Simulation summary

crystal & symmetry & theory & remark & top zone-centre optical mode [1/cm] \\
\hline
Mo2NiAl3 & R-3m & DFT-HSE06 & without LO-TO splitting & 590 \\
CdTi4SnC2 & P-6m2 & PET-OMat-S (machine-learned potential) & without LO-TO splitting & 623 \\